Computed values

With r2SCAN, we obtain for Ba₃Cu₄Si₂ (space group Cmmm, No. 65) a modulus of rigidity of 17 GPa and an elastic modulus (E) of 45 GPa.
Calculations on NaRh₅P₃ (space group Pnma, No. 62) with r2SCAN yield a modulus of rigidity of 65 GPa and an elastic modulus (E) of 174 GPa.
With r2SCAN+D4, we obtain for GeS (space group Pnma) a modulus of rigidity of 26 GPa and an elastic modulus (E) of 62 GPa.
With r2SCAN+rVV10, we obtain for NaSr₅Ni₈Zn₂Si₂ (space group P3̄m1, No. 164) a modulus of rigidity of 21 GPa and an elastic modulus (E) of 54 GPa.
With r2SCAN+rVV10, we obtain for CaSc₂Se₄ (space group P2/m, No. 10) a modulus of rigidity of 35 GPa and an elastic modulus (E) of 86 GPa.
With r2SCAN+rVV10, we obtain for Hg₂PdAu₂F₁₈ (space group P3̄, No. 147) a modulus of rigidity of 7 GPa and an elastic modulus (E) of 19 GPa.
Calculations on V₅W₄S (space group Amm2, No. 38) with PBEsol yield a modulus of rigidity of 110 GPa and an elastic modulus (E) of 287 GPa.
With r2SCAN, we obtain for Pa₂AlC (space group P6₃/mmc, No. 194) a modulus of rigidity of 29 GPa and an elastic modulus (E) of 78 GPa.
Calculations on NdPbGe (space group Cmcm, No. 63) with r2SCAN yield a modulus of rigidity of 33 GPa and an elastic modulus (E) of 83 GPa.
With r2SCAN+rVV10, we obtain for LiAgAl2Se4 (space group I-4) a modulus of rigidity of 19 GPa and an elastic modulus (E) of 50 GPa.
Calculations on Tb₂MgS₄ (space group Fd3̄m, No. 227) with r2SCAN yield a modulus of rigidity of 27 GPa and an elastic modulus (E) of 70 GPa.
Calculations on Cu₅Si (pentacopper silicide) (space group C2/m, No. 12) with r2SCAN yield a modulus of rigidity of 61 GPa and an elastic modulus (E) of 164 GPa.
Calculations on BaHgO₂ (space group P6₃22, No. 182) with r2SCAN+rVV10 yield a modulus of rigidity of 17 GPa and an elastic modulus (E) of 48 GPa.
With r2SCAN, we obtain for WSi₂N₄ (space group P6₃/mmc, No. 194) a modulus of rigidity of 82 GPa and an elastic modulus (E) of 197 GPa.
Calculations on Li₂Al₂SiAs₄ (space group Pnma, No. 62) with r2SCAN yield a modulus of rigidity of 33 GPa and an elastic modulus (E) of 84 GPa.
Calculations on Li₂Sc₂Zr₅N₈ (space group P3̄m1, No. 164) with r2SCAN yield a modulus of rigidity of 137 GPa and an elastic modulus (E) of 335 GPa.